Sc<sub>2</sub>Ru<sub>5</sub>InSi<sub>2</sub> in P4/mbm / r2SCAN / CIELAB lightness L*: 74 / redness (a*): -2 / CIE b*: -3 / C* (CIELAB color): 3
NiPt2Zn8 in Immm / r2SCAN / CIELAB lightness L*: 83 / redness (a*): 1 / CIE b*: 7 / C* (CIELAB color): 7
Pd<sub>5</sub>BiTe in P4/mmm / r2SCAN / CIELAB lightness L*: 77 / redness (a*): 2 / CIE b*: 9 / C* (CIELAB color): 9
Sr2ZnGa4Ge3 in P-4m2 / r2SCAN / CIELAB lightness L*: 83 / redness (a*): -1 / CIE b*: 3 / C* (CIELAB color): 3